C49 ZrSi₂ (021) covered by fcc Pt (100), fit 2 by r²SCAN+rVV10 => ideal work of separation 4.86 J/m2, minimum distance across the interface d_min 2.22 angstrom, interfacial contact potential 0.959 eV
zircon-type NbBO₄ (100)/cubic GaAs (110) junction by r²SCAN+rVV10 with HSE06 band edges => E_v(NbBO₄) - E_v(GaAs) -3.43 eV, E_c(NbBO₄) - E_c(GaAs) -0.429 eV